Calculations on the Si–Ge bond-breaking reaction in the etching of SiGe by aqueous HF₂⁻ with NH₄⁺, modeled by the SiH(GeH₃)₂-GeH₃ cluster (3 extra explicit H2O, [preassociated etchant] = 1 M, associative mechanism) with ωB97M-V/C-PCM//B3LYP-D4 (remark: this method missed its lab check; ωB97M-V's barriers for Ge and SiGe are far above those from measured etch rates) yield a Gibbs energy barrier at 25 °C (largest rise from the reactants or any minimum reached first) of 100.1 kJ/mol and a log10 of the Eyring rate per bond in s⁻¹ (25 °C, 1 mol/L of preassociated etchant) of -4.7.
With r²SCAN-D4/SMD//B3LYP-D4, we obtain for the scission of the Si-N bond of SiF₃-NHSiH₃ (a Si3N4 model cluster) by HF₂⁻ in aqueous solution (1 extra explicit H2O, 1 M etchant, associative mechanism) (remark: this method missed its lab check; with so few waters the barrier may be far off; ωB97M-V's Si-N barriers are far below those from measured etch rates) a Gibbs energy barrier at 25 °C (largest rise from the reactants or any minimum reached first) of 28.2 kJ/mol and a log10 of the Eyring rate per bond in s⁻¹ (25 °C, 1 mol/L of etchant) of 7.8.
With ωB97M-V/C-PCM//B3LYP-D4, we obtain for the aqueous cleavage of the Si-Si bond of Si(SiH3)(OH)2-SiH3 (a cluster model of silicon) by water (2 further explicit waters, in pure water, direct path with no adduct) (remark: this method missed its lab check; a lower path may exist) a Gibbs energy barrier at 25 °C (largest rise from the reactants or any minimum reached first) of 102.8 kJ/mol and a log10 of the Eyring rate per bond in s⁻¹ (25 °C, in pure water) of -5.2.
With ωB97M-V/C-PCM//B3LYP-D4, we obtain for the aqueous cleavage of the Si-O bond of Si(SiH3)3-OH (a cluster model of silicon) by OH⁻ (associative pathway, 3 additional explicit waters, etchant concentration 1 mol/L) (remark: this method missed its lab check) a Gibbs energy barrier at 25 °C (largest rise from the reactants or any minimum reached first) of 53.9 kJ/mol and a log10 of the Eyring rate per bond in s⁻¹ (25 °C, 1 mol/L of etchant) of 3.4.
With ωB97M-V/SMD//B3LYP-D4, we obtain for the aqueous cleavage of the Si-Sb bond of SiF3-SbH2 (a cluster model of antimony-doped silicon) by F⁻ (1 M etchant, 3 more waters treated explicitly, associative channel, distinct from the lowest-lying path found) (remark: this method missed its lab check; rough, as a constrained structure stands in for a saddle) a Gibbs energy barrier at 25 °C (largest rise from the reactants or any minimum reached first) of 39.3 kJ/mol.
With LC-ωPBE-D3(BJ)/SMD//B3LYP-D4, we obtain for the aqueous cleavage of the Zn-O bond of Zn(OH)(H2O)2-OZn(OH)(H2O)2 (a cluster model of an oxide of In, Ga, Zn or Sn, such as IGZO or ITO) by two HF (3 further explicit waters, etchant at 1 mol/L, its parts already together, an alternative to the lowest path found, a path on which the metal first binds the new group) (remark: this method missed its lab check; the metal has fewer neighbors than in many solids, so may react far more easily than its film; the metal may hold too few waters; ωB97M-V's barriers on metals are below measured ones; forms with a further bridge, which can be much lower, were left out) a Gibbs energy barrier at 25 °C (largest rise from the reactants or any minimum reached first) of 33.4 kJ/mol.
With ωB97M-V/SMD//B3LYP-D4, we obtain for the SiH₃-SnH₃ + H₂O₂ reaction in water (Si–Sn bond oxidation, cluster model of SiGeSn) (+3 explicit H2O, 1 M etchant, 1-step oxidation, alternative to the lowest route found) (remark: this method missed its lab check) a Gibbs energy barrier at 25 °C (largest rise from the reactants or any minimum reached first) of 121.3 kJ/mol.
Calculations on the Si–Si bond-breaking reaction between OH⁻ and Si(OH)₃-Si(GeH₃)₃, a cluster model for SiGe, in water (associative pathway, 3 additional explicit waters, etchant concentration 1 mol/L) with ωB97M-V/C-PCM//B3LYP-D4 (remark: this method missed its lab check) yield a Gibbs energy barrier at 25 °C (largest rise from the reactants or any minimum reached first) of 52.0 kJ/mol and a log10 of the Eyring rate per bond in s⁻¹ (25 °C, 1 mol/L of etchant) of 3.7.
With ωB97M-V/SMD//B3LYP-D4, we obtain for the Hf–O bond-breaking reaction of the HfO₂ model cluster Hf(OH)₃-OHf(OH)₃ with HO₂⁻ (O–O bond retained) in water (3 extra explicit H2O, [etchant] = 1 M, incoming ligand coordinates to the metal first) (remark: this method missed its lab check; the metal has fewer neighbors than in many solids, so may react far more easily than its film; the metal may hold too few waters; ωB97M-V's barriers on metals are below measured ones; forms with a further bridge, which can be much lower, were left out) a Gibbs energy barrier at 25 °C (largest rise from the reactants or any minimum reached first) of 47.3 kJ/mol and a log10 of the Eyring rate per bond in s⁻¹ (25 °C, 1 mol/L of etchant) of 4.5.
Calculations on the aqueous Si(NH₂)(OH)₂-OSiH₃ + H₃PO₄ + H₃O⁺ reaction (Si–O cleavage, silicon oxynitride cluster model) (3 extra explicit H2O, [preassociated etchant] = 1 M, associative mechanism) with ωB97M-V/SMD//B3LYP-D4 (remark: this method missed its lab check; B3LYP-D4 and ωB97M-V disagree, so the saddle may be misplaced) yield a Gibbs energy barrier at 25 °C (largest rise from the reactants or any minimum reached first) of 43.6 kJ/mol and a log10 of the Eyring rate per bond in s⁻¹ (25 °C, 1 mol/L of preassociated etchant) of 5.2.
Calculations on the aqueous oxidation of the Si-As bond of SiH2(OH)-AsH2 (a cluster model of arsenic-doped silicon) by peracetic acid with HF (+3 explicit H2O, [etchant] = 1 mol/L, preassociated, alternative to the lowest path, stepwise oxidation) with PBE0-D3(BJ)/SMD//B3LYP-D4 (remark: this method missed its lab check; rough, as a constrained structure stands in for a saddle) yield a Gibbs energy barrier at 25 °C (largest rise from the reactants or any minimum reached first) of 66.2 kJ/mol.
With ωB97M-V/C-PCM//B3LYP-D4, we obtain for Si–O bond cleavage in Si(OSiH₃)(OH)₂-OSiH₃ (a cluster model of SiO₂) by OH⁻ in aqueous solution (no further explicit solvent waters, etchant at 1 M, associative pathway) (remark: this method missed its lab check; with so few waters the barrier may be far off) a Gibbs energy barrier at 25 °C (largest rise from the reactants or any minimum reached first) of 49.8 kJ/mol and a log10 of the Eyring rate per bond in s⁻¹ (25 °C, 1 mol/L of etchant) of 4.1.
With LC-ωPBE-D3(BJ)/SMD//B3LYP-D4, we obtain for the aqueous cleavage of the Si-Si bond of SiF3-SiH2PH2 (a cluster model of phosphorus-doped silicon) by HF (1 M etchant, 3 more waters treated explicitly, associative channel, distinct from the lowest-lying path found) (remark: this method missed its lab check) a Gibbs energy barrier at 25 °C (largest rise from the reactants or any minimum reached first) of 121.3 kJ/mol.
With r²SCAN-D4/SMD//B3LYP-D4, we obtain for the aqueous cleavage of the Si-O bond of Si(CH=CH2)(CH3)2-OSiH3 (a cluster model of a silylated oxide or low-k film) by H3PO4 (direct mechanism with no adduct intermediate, 3 additional explicit waters, etchant concentration 1 mol/L) (remark: this method missed its lab check) a Gibbs energy barrier at 25 °C (largest rise from the reactants or any minimum reached first) of 95.6 kJ/mol and a log10 of the Eyring rate per bond in s⁻¹ (25 °C, 1 mol/L of etchant) of -3.9.
Calculations on the oxidation of the Si-Si bond in the SiGe cluster model Si(OH)₃-Si(SiH₃)₂GeH₃ by aqueous H₂O₂ (3 more waters included explicitly, 1 mol dm⁻³ etchant, oxidation proceeds stepwise) with LC-ωPBE-D3(BJ)/SMD//B3LYP-D4 (remark: this method missed its lab check) yield a Gibbs energy barrier at 25 °C (largest rise from the reactants or any minimum reached first) of 128.6 kJ/mol and a log10 of the Eyring rate per bond in s⁻¹ (25 °C, 1 mol/L of etchant) of -9.7.
With LC-ωPBE-D3(BJ)/SMD//B3LYP-D4, we obtain for OH⁻-induced Ge-H bond rupture in the Ge(GeH₃)₃-H germanium cluster, with N(CH₃)₄⁺, in water (1 M pre-complexed etchant, +3 explicit H2O, direct reaction, no adduct formed) (remark: this method missed its lab check; ωB97M-V's barriers for Ge and SiGe are far above those from measured etch rates) a Gibbs energy barrier at 25 °C (largest rise from the reactants or any minimum reached first) of 117.3 kJ/mol and a log10 of the Eyring rate per bond in s⁻¹ (25 °C, 1 mol/L of preassociated etchant) of -7.8.
Calculations on the rupture of the Ti–O linkage of TiF₃–OSi(OH)₃ (a molecular model of titanium silicate) on reaction with H₃PO₄ in water (3 extra explicit H2O, [etchant] = 1 M, incoming ligand coordinates to the metal first) with LC-ωPBE-D3(BJ)/SMD//B3LYP-D4 (remark: this method missed its lab check; the metal has fewer neighbors than in many solids, so may react far more easily than its film; the metal may hold too few waters; ωB97M-V's barriers on metals are below measured ones; forms with a further bridge, which can be much lower, were left out) yield a Gibbs energy barrier at 25 °C (largest rise from the reactants or any minimum reached first) of 47.3 kJ/mol and a log10 of the Eyring rate per bond in s⁻¹ (25 °C, 1 mol/L of etchant) of 4.5.
Calculations on cleavage of the Hf–O bond of Hf(OSiH₃)₂(OH)–OSiH₃, a molecular model of hafnium silicate, by H₂O₂ in aqueous solution with retention of the O–O linkage (3 extra explicit H2O, [etchant] = 1 M, incoming ligand coordinates to the metal first) with ωB97M-V/SMD//B3LYP-D4 (remark: this method missed its lab check; the metal has fewer neighbors than in many solids, so may react far more easily than its film; the metal may hold too few waters; ωB97M-V's barriers on metals are below measured ones; forms with a further bridge, which can be much lower, were left out) yield a Gibbs energy barrier at 25 °C (largest rise from the reactants or any minimum reached first) of 56.1 kJ/mol and a log10 of the Eyring rate per bond in s⁻¹ (25 °C, 1 mol/L of etchant) of 3.0.
Calculations on rupture of the silicon–oxygen bond of the low-k organosilicate model compound Si(CH₃)(OH)₂-OSiH₃ by the HF₂⁻ anion in an aqueous medium (no further explicit solvent waters, etchant at 1 M, associative pathway) with ωB97M-V/C-PCM//B3LYP-D4 (remark: this method missed its lab check; with so few waters the barrier may be far off) yield a Gibbs energy barrier at 25 °C (largest rise from the reactants or any minimum reached first) of 45.7 kJ/mol and a log10 of the Eyring rate per bond in s⁻¹ (25 °C, 1 mol/L of etchant) of 4.8.
With ωB97M-V/SMD//B3LYP-D4, we obtain for the aqueous oxidation of the Si-As bond of SiF3-AsH2 (a cluster model of arsenic-doped silicon) by H2O2 (3 more waters included explicitly, 1 mol dm⁻³ etchant, oxidation proceeds stepwise) (remark: this method missed its lab check) a Gibbs energy barrier at 25 °C (largest rise from the reactants or any minimum reached first) of 72.9 kJ/mol, a log10 of the Eyring rate per bond in s⁻¹ (25 °C, 1 mol/L of etchant) of 0.0 and a log10 of the second-order Eyring rate constant per bond in L mol⁻¹ s⁻¹ (25 °C, dilute limit) of 0.0.
With LC-ωPBE-D3(BJ)/SMD//B3LYP-D4, we obtain for the aqueous oxidation of the Si-P bond of SiH2(OH)-PH2 (a cluster model of phosphorus-doped silicon) by peracetic acid with HF (3 additional explicit water molecules, 1 M preassociated etchant, stepwise oxidation) (remark: this method missed its lab check; a lower path may exist) a Gibbs energy barrier at 25 °C (largest rise from the reactants or any minimum reached first) of 100.9 kJ/mol and a log10 of the Eyring rate per bond in s⁻¹ (25 °C, 1 mol/L of preassociated etchant) of -4.9.
Calculations on the aqueous oxidation of the Ge-H bond of Ge(GeH3)(OH)2-H (a cluster model of germanium) by H2O2 (3 further explicit waters, etchant at 1 mol/L, multistep oxidation) with LC-ωPBE-D3(BJ)/SMD//B3LYP-D4 (remark: this method missed its lab check; ωB97M-V's barriers for Ge and SiGe are far above those from measured etch rates) yield a Gibbs energy barrier at 25 °C (largest rise from the reactants or any minimum reached first) of 168.1 kJ/mol and a log10 of the Eyring rate per bond in s⁻¹ (25 °C, 1 mol/L of etchant) of -16.7.
Calculations on HF-mediated Si–O bond scission in the SiO₂ model cluster Si(OH)F₂-OSiH₃ in water (1 M etchant, 4 more waters treated explicitly, associative channel, distinct from the lowest-lying path found) with PBE0-D3(BJ)/SMD//B3LYP-D4 (remark: this method missed its lab check) yield a Gibbs energy barrier at 25 °C (largest rise from the reactants or any minimum reached first) of 41.6 kJ/mol.
Calculations on the Zn(OH)(H₂O)₂-TeH + H₂O₂ reaction in water (Zn–Te bond oxidation, cluster model of ZnTe) (+3 explicit H2O, 1 M etchant, 1-step oxidation, alternative to the lowest route found) with r²SCAN-D4/SMD//B3LYP-D4 (remark: this method missed its lab check; the metal has fewer neighbors than in many solids, so may react far more easily than its film; the metal may hold too few waters; ωB97M-V's barriers on metals are below measured ones) yield a Gibbs energy barrier at 25 °C (largest rise from the reactants or any minimum reached first) of 37.3 kJ/mol.
With LC-ωPBE-D3(BJ)/SMD//B3LYP-D4, we obtain for H₃PO₄-mediated In–O bond scission in the In₂O₃ model cluster InCl₂(H₂O)-OIn(OH)₂(H₂O) in water (3 extra explicit H2O, [etchant] = 1 M, incoming ligand coordinates to the metal first) (remark: this method missed its lab check; the metal has fewer neighbors than in many solids, so may react far more easily than its film; the metal may hold too few waters; ωB97M-V's barriers on metals are below measured ones; forms with a further bridge, which can be much lower, were left out) a Gibbs energy barrier at 25 °C (largest rise from the reactants or any minimum reached first) of 32.4 kJ/mol and a log10 of the Eyring rate per bond in s⁻¹ (25 °C, 1 mol/L of etchant) of 7.1.
With DLPNO-CCSD(T)/CBS//B3LYP-D4 plus ωB97M-V/SMD solvation, we obtain for NH₃-promoted aqueous hydrolysis of the Si–H bond in a Si(SiH₃)(OH)₂-H cluster representing silicon (1 M etchant, 3 more waters treated explicitly, associative channel, distinct from the lowest-lying path found) (remark: this method missed its lab check) a Gibbs energy barrier at 25 °C (largest rise from the reactants or any minimum reached first) of 84.6 kJ/mol.
Calculations on the aqueous oxidation of the Si-P bond of SiH2(OH)-PH2 (a cluster model of phosphorus-doped silicon) by H2O2 with NH3 (3 additional explicit water molecules, 1 M preassociated etchant, stepwise oxidation) with DLPNO-CCSD(T)/CBS//B3LYP-D4 plus ωB97M-V/SMD solvation (remark: this method missed its lab check) yield a Gibbs energy barrier at 25 °C (largest rise from the reactants or any minimum reached first) of 55.8 kJ/mol and a log10 of the Eyring rate per bond in s⁻¹ (25 °C, 1 mol/L of preassociated etchant) of 3.0.
Calculations on Si-H oxidation in SiH(NH₂)₂-H by aqueous HO₂⁻ (H-rich nitride or polysilazane cluster model) (+3 explicit H₂O, c(etchant) = 1 mol/L, stepwise oxidation, alternative to the most favorable path found) with ωB97M-V/SMD//B3LYP-D4 (remark: this method missed its lab check; probably too high, as this functional overestimates saddles with a long O-O bond) yield a Gibbs energy barrier at 25 °C (largest rise from the reactants or any minimum reached first) of 71.1 kJ/mol.
With ωB97M-V/C-PCM//B3LYP-D4, we obtain for the attack of H₃PO₄(aq) that breaks the Si–N bond of SiF₃-NHSi(NH₂)₃ (a cluster representing silicon nitride) (associative pathway, 3 additional explicit waters, etchant concentration 1 mol/L) (remark: this method missed its lab check; ωB97M-V's Si-N barriers are far below those from measured etch rates) a Gibbs energy barrier at 25 °C (largest rise from the reactants or any minimum reached first) of 38.9 kJ/mol and a log10 of the Eyring rate per bond in s⁻¹ (25 °C, 1 mol/L of etchant) of 6.0.
Calculations on the reaction of ClO⁻ with SiHF-Si in aqueous solution (Si-Si bond oxidation, (100)-like edge of a Si10 cage cluster capped with H) (3 more waters included explicitly, 1 mol dm⁻³ etchant, oxidation proceeds stepwise) with PBE0-D3(BJ)/SMD//B3LYP-D4 (remark: this method missed its lab check; only the oxidant's O transfer was searched, and its Cl transfer may be much faster) yield a Gibbs energy barrier at 25 °C (largest rise from the reactants or any minimum reached first) of 44.9 kJ/mol and a log10 of the Eyring rate per bond in s⁻¹ (25 °C, 1 mol/L of etchant) of 4.9.
With ωB97M-V/SMD//B3LYP-D4, we obtain for the oxidation of the Si-Si bond in the silicon cluster model Si(SiH₃)F₂-SiH₃ by H₂O₂ in aqueous solution (1 further explicit water, etchant at 1 mol/L, an alternative to the lowest path found, one-step oxidation) (remark: this method missed its lab check) a Gibbs energy barrier at 25 °C (largest rise from the reactants or any minimum reached first) of 111.9 kJ/mol.
Calculations on aqueous Si-N scission of SiH(OH)₂-NHSiH₃ (SiN cluster model) by 2 HF (3 extra explicit H2O, [preassociated etchant] = 1 M, associative mechanism) with r²SCAN-D4/SMD//B3LYP-D4 (remark: this method missed its lab check; ωB97M-V's Si-N barriers are far below those from measured etch rates) yield a Gibbs energy barrier at 25 °C (largest rise from the reactants or any minimum reached first) of 42.2 kJ/mol and a log10 of the Eyring rate per bond in s⁻¹ (25 °C, 1 mol/L of preassociated etchant) of 5.4.